DD-PBE0 on HSE06 geometries predicts that a substitutional N impurity at the O site adjacent to a substitutional C impurity at the O site in alpha-quartz SiO2 (charge 0, spin 1/2, about C1 symmetry, nucleus: Si with 4 O at 1.61 Å, 4.4 Å from the atom with the most spin) (remark: the isotropic part lacks core polarization) has an isotropic ²⁹Si hyperfine parameter A_iso of -6.66 MHz and a silicon-29 dipolar hyperfine coupling constant (A∥ − A_iso)/2 of -0.60 MHz. PBE0-D3(BJ)/SMD//B3LYP-D4 predicts that the reaction H2O + Si(OH)2(CH2Cl)(OSiH3) → SiH3(OH) + Si(OH)3(CH2Cl) in aqueous solution (purely implicit solvation in pure water, undissociated molecules at 1 M) (remark: checked against only a few measurements) has a reaction Gibbs energy ΔrG at 25 °C of 7.9 kJ/mol. DFT-r2SCAN predicts that a substitutional Ti impurity at the In site in ZnInGaO4 (R3m) (ordered structure, +1 charge state) has a separation between the titanium atom and each of its 3 nearest oxygen atoms of 1.96 angstrom, a k_stretch(Ti–O) for the 3 nearest O atoms of 4.8 eV/Å², a d(Ti–O) for the 4th–6th nearest O atoms of 2.07 angstrom and a Ti–O stretching force constant for the 4th to 6th nearest O atoms of 0.8 eV/Å². r2SCAN+rVV10 predicts that a surface Mo atom (bonded to 2 O and 10 Mo, and to S of the adsorbate; 1.0 Å below the adsorbate-free surface's top heavy atom) beside intact adsorbed HexSH on Mo(110)-(2×1)-O (θ = 1/2, 3-fold hollow sites) (surface coverage 0.89 nm⁻²) (remark: at best metastable, as a reacted form is lower) has a min. Mo-O bond distance of 2.05 angstrom, a longest Mo–O bond length of 2.10 angstrom, a lower end of the Mo–Mo bond-length range of 2.64 angstrom, a largest bond length d(Mo–Mo) of 3.20 angstrom and a surface–adsorbate Mo–S bond length of 2.51 angstrom. rev-vdW-DF2 predicts that C2H6 adsorbed on Si-terminated NbSi2(10-12) (remark: this method missed its lab check) has an adsorption energy E_ads (negative = bound) of -0.23 eV and an E_form using CH4 gas and H2 gas as references of 0.48 eV. DFT-r2SCAN predicts that an O atom (bonded to 3 Ga; 3.87 Å from the defect) at interstitial H (charge +1; as a hydroxyl; nearest metals In at 2.4 Å, Ga at 2.5 Å, In at 2.6 Å, Ga at 3.0 Å and Ga at 3.4 Å) in amorphous ternary oxide containing indium and gallium in a mole ratio of 1 to 5 (remark: not checked against measurements; a learned potential made the glass; without the cell's charged background, about 0.2 eV higher per unit of positive charge; with the core hole its sign may differ) has an O 1s binding energy shift without final-state effects, relative to the O average in the defect-free film of 0.15 eV and an O 1s binding energy shift without final-state effects, relative to the same atom in the absence of the defect of -0.02 eV. scalar-relativistic Hartree-Fock predicts that an isolated pair of neutral Fe and Kr atoms (lowest electronic state found, head-on collision, by centre-of-mass energy) (remark: not checked against measurements) has a closest-approach distance at 1 eV of 2.615 angstrom, a closest-approach distance at 3 eV of 2.115 angstrom, a closest-approach distance at 10 eV of 1.686 angstrom, a closest-approach distance at 30 eV of 1.360 angstrom, a closest-approach distance at 100 eV of 1.044 angstrom and a closest-approach distance at 300 eV of 0.805 angstrom. ωB97M-V/SMD//B3LYP-D4 predicts that the aqueous cleavage of the Si-O bond of Si(OH)3-OZr(OH)3 (a cluster model of a silicate of Zr) by H3PO4 (3 further explicit waters, etchant at 1 mol/L, associative path) (remark: this method missed its lab check; includes the metal's uptake of water; the metal may hold too few waters; forms with a further bridge, which can be much lower, were left out) has an electronic energy change on forming the reactant complex from the isolated reactants of -155.9 kJ/mol, a ΔE‡_el (separated reactants → TS1, Si-O bond formation) of -94.9 kJ/mol, an Eel(adduct intermediate) − Eel(separated reactants) of -100.1 kJ/mol, a ΔE_elec of the Si–O bond-breaking transition state TS2 vs. separated reactants of -88.5 kJ/mol and an electronic energy of the post-reaction complex with respect to the separated reactants of -112.6 kJ/mol. DFT-HSE06 predicts that a vacancy on the O sublattice adjacent to a substitutional F impurity at the O site in cubic Y2O3 (minimum-energy geometry along the jump path) (remark: a rival form or path lies close; not checked against measurements) has an algebraically smallest eigenvalue of Pij, the elastic dipole tensor, in the +1 charge state with EF at the valence-band edge (positive if the crystal expands) of 1.4 eV, an intermediate principal value of the elastic dipole tensor (positive = expansive) for charge state +1, Fermi level at the VBM of 3.2 eV and a largest eigenvalue of the defect force-dipole tensor at charge +1, with the Fermi level at the valence band edge (positive when the defect expands the lattice) of 3.3 eV. HSE06 on r2SCAN+rVV10 geometries predicts that m-phase ZrO2 (P21/c), La dopant at 6.25% of cation sites, O vacancies at 1.56% (charge-compensating) and 1.56% (uncompensated) of O sites (relaxed lattice parameters and positions (zero stress), one Zr30La2O62 SQS, no configurational averaging) (remark: not checked against measurements) has a ΔE_HOMO relative to the polar Pca2_1 phase, aligned at the anions of 0.07 eV and a CBO with respect to the polar Pca21 phase, aligned at the anions of 0.13 eV. scalar-relativistic ωB97M-V predicts that the isolated neutral B–Xe diatomic system (classical trajectories on the repulsive branch of the lowest potential curve found, at the stated c.m. energy) (remark: not checked against measurements) has a transport cross section at 100 eV of 3.11 Å², a transport cross section at 300 eV of 1.64 Å², a transport cross section at 1000 eV of 0.737 Å² and a transport cross section at 3000 eV of 0.306 Å². r2SCAN+rVV10 predicts that polar orthorhombic (Pca21) ZrO2 with La on 6.25% of the cation sites and Ta on 6.25% of the cation sites ((001) film at +2% biaxial strain, one quasi-random Zr28La2Ta2O64 cell, single domain, axis 1 the long one and 3 along the polarization as counted from fluorite) (remark: not checked against measurements) has an effective d33 of a film clamped by its substrate, along the film normal of -8.23 pm/V.